Simulation summary

1. ScRhPdCu [Pmmm]: DFT-r2SCAN unscreened plasma energy of the conduction electrons 4.70 eV, unscreened plasma energy (minimum over polarisation directions) 4.04 eV, energy of the lowest-lying plasmon 9.15 eV, opaque-surface solar absorptance α<sub>sol</sub> 44 %, visible light transmittance of a 10 nm film 12 %, hyperbolic spectral bandwidth Δ(ħω) 0.00 eV
2. YSc<sub>3</sub>Pt<sub>4</sub> [P4/mmm]: DFT-r2SCAN unscreened plasma energy of the conduction electrons 6.85 eV, energy of the lowest-lying plasmon 11.99 eV, localized surface plasmon resonance quality factor −ε<sub>1</sub>/ε<sub>2</sub> at 633 nm 0.72, opaque-surface solar absorptance α<sub>sol</sub> 36 %, visible light transmittance of a 10 nm film 50 %, hyperbolic spectral bandwidth Δ(ħω) 0.00 eV
3. Au<sub>3</sub>Sb<sub>2</sub>Te<sub>2</sub> [P-1]: r²SCAN+rVV10 unscreened plasma energy of the conduction electrons 4.07 eV, unscreened plasma energy (minimum over polarisation directions) 2.41 eV, energy of the lowest-lying plasmon 11.01 eV, localized surface plasmon resonance quality factor −ε<sub>1</sub>/ε<sub>2</sub> at 633 nm 0.06, opaque-surface solar absorptance α<sub>sol</sub> 43 %, visible light transmittance of a 10 nm film 26 %
4. MgPt<sub>2</sub>Zn [P4/mmm]: DFT-r2SCAN unscreened plasma energy of the conduction electrons 6.59 eV, unscreened plasma energy (minimum over polarisation directions) 6.02 eV, energy of the lowest-lying plasmon 16.56 eV, localized surface plasmon resonance quality factor −ε<sub>1</sub>/ε<sub>2</sub> at 633 nm 0.43, opaque-surface solar absorptance α<sub>sol</sub> 33 %, visible light transmittance of a 10 nm film 28 %
5. Pd<sub>3</sub>Zn<sub>2</sub> [P4/mmm]: DFT-r2SCAN unscreened plasma energy of the conduction electrons 6.13 eV, unscreened plasma energy (minimum over polarisation directions) 5.89 eV, localized surface plasmon resonance quality factor −ε<sub>1</sub>/ε<sub>2</sub> at 633 nm 0.58, opaque-surface solar absorptance α<sub>sol</sub> 33 %, visible light transmittance of a 10 nm film 33 %, hyperbolic spectral bandwidth Δ(ħω) 0.00 eV
6. TaNbAuZn [Cmm2]: DFT-r2SCAN unscreened plasma energy of the conduction electrons 5.15 eV, unscreened plasma energy (minimum over polarisation directions) 4.33 eV, energy of the lowest-lying plasmon 16.81 eV, localized surface plasmon resonance quality factor −ε<sub>1</sub>/ε<sub>2</sub> at 633 nm 0.25, opaque-surface solar absorptance α<sub>sol</sub> 36 %, visible light transmittance of a 10 nm film 22 %
7. Sr2Au3As [Fmmm]: DFT-r2SCAN unscreened plasma energy of the conduction electrons 3.14 eV, unscreened plasma energy (minimum over polarisation directions) 0.93 eV, energy of the lowest-lying plasmon 9.36 eV, localized surface plasmon resonance quality factor −ε<sub>1</sub>/ε<sub>2</sub> at 633 nm 0.02, opaque-surface solar absorptance α<sub>sol</sub> 51 %, visible light transmittance of a 10 nm film 37 %
8. LaRuAsN [P4/nmm]: DFT-r2SCAN unscreened plasma energy of the conduction electrons 3.21 eV, unscreened plasma energy (minimum over polarisation directions) 2.93 eV, energy of the lowest-lying plasmon 0.95 eV, interband transition threshold 1.19 eV, optical transparency window width ΔE above the plasmon 0.25 eV, opaque-surface solar absorptance α<sub>sol</sub> 65 %
9. NiPdNbTe<sub>3</sub> [P2<sub>1</sub>/m]: r²SCAN+rVV10 unscreened plasma energy of the conduction electrons 2.12 eV, unscreened plasma energy (minimum over polarisation directions) 0.90 eV, energy of the lowest-lying plasmon 17.22 eV, opaque-surface solar absorptance α<sub>sol</sub> 56 %, visible light transmittance of a 10 nm film 30 %, hyperbolic spectral bandwidth Δ(ħω) 0.08 eV
10. CaCd<sub>2</sub>In [Cmcm]: DFT-r2SCAN unscreened plasma energy of the conduction electrons 4.35 eV, unscreened plasma energy (minimum over polarisation directions) 3.54 eV, energy of the lowest-lying plasmon 9.61 eV, localized surface plasmon resonance quality factor −ε<sub>1</sub>/ε<sub>2</sub> at 633 nm 0.16, opaque-surface solar absorptance α<sub>sol</sub> 37 %, visible light transmittance of a 10 nm film 15 %
11. Ag<sub>2</sub>Zn<sub>3</sub>Al [C2/m]: DFT-r2SCAN unscreened plasma energy of the conduction electrons 6.78 eV, unscreened plasma energy (minimum over polarisation directions) 6.17 eV, energy of the lowest-lying plasmon 10.31 eV, localized surface plasmon resonance quality factor −ε<sub>1</sub>/ε<sub>2</sub> at 633 nm 1.1, opaque-surface solar absorptance α<sub>sol</sub> 18 %, visible light transmittance of a 10 nm film 16 %
12. Ba<sub>2</sub>ZnGa<sub>2</sub> [Immm]: DFT-r2SCAN unscreened plasma energy of the conduction electrons 2.99 eV, unscreened plasma energy (minimum over polarisation directions) 1.03 eV, energy of the lowest-lying plasmon 9.34 eV, opaque-surface solar absorptance α<sub>sol</sub> 52 %, visible light transmittance of a 10 nm film 34 %, hyperbolic spectral bandwidth Δ(ħω) 0.35 eV
13. SrAg<sub>6</sub>Zn<sub>6</sub> [Immm]: DFT-r2SCAN unscreened plasma energy of the conduction electrons 6.03 eV, unscreened plasma energy (minimum over polarisation directions) 5.86 eV, energy of the lowest-lying plasmon 8.42 eV, localized surface plasmon resonance quality factor −ε<sub>1</sub>/ε<sub>2</sub> at 633 nm 1.5, opaque-surface solar absorptance α<sub>sol</sub> 21 %, visible light transmittance of a 10 nm film 30 %
14. Sr2Au3Ga [Fmmm]: DFT-r2SCAN unscreened plasma energy of the conduction electrons 4.29 eV, unscreened plasma energy (minimum over polarisation directions) 3.49 eV, energy of the lowest-lying plasmon 8.03 eV, localized surface plasmon resonance quality factor −ε<sub>1</sub>/ε<sub>2</sub> at 633 nm 0.64, opaque-surface solar absorptance α<sub>sol</sub> 37 %, visible light transmittance of a 10 nm film 39 %
15. SrZn<sub>2</sub>In<sub>5</sub> [Immm]: DFT-r2SCAN unscreened plasma energy of the conduction electrons 4.85 eV, unscreened plasma energy (minimum over polarisation directions) 4.37 eV, energy of the lowest-lying plasmon 11.03 eV, localized surface plasmon resonance quality factor −ε<sub>1</sub>/ε<sub>2</sub> at 633 nm 0.83, opaque-surface solar absorptance α<sub>sol</sub> 24 %, visible light transmittance of a 10 nm film 14 %
16. Sr<sub>2</sub>Ir<sub>3</sub>AuGa<sub>4</sub> [P-4m2]: DFT-r2SCAN unscreened plasma energy of the conduction electrons 3.92 eV, unscreened plasma energy (minimum over polarisation directions) 3.25 eV, energy of the lowest-lying plasmon 13.09 eV, localized surface plasmon resonance quality factor −ε<sub>1</sub>/ε<sub>2</sub> at 633 nm 0.29, opaque-surface solar absorptance α<sub>sol</sub> 37 %, visible light transmittance of a 10 nm film 28 %